Simulation summary

amorphous InGaZnO4 (cooled at 270 K/ps), O atom (bonded to 1 In and 3 Zn; 3.60 Å from the defect) at interstitial H (charge -1; as H on metal; nearest metals Zn at 1.6 Å, Ga at 2.4 Å, Ga at 2.6 Å, Zn at 3.3 Å and Zn at 3.4 Å) by r2SCAN meta-GGA (remark: such values missed their lab check; a learned potential made the glass; usually not the lowest form at this charge; includes a lasting rearrangement of the glass) -> ¹⁷O NMR quadrupolar coupling parameter C_Q 2.00 MHz, ηQ 0.82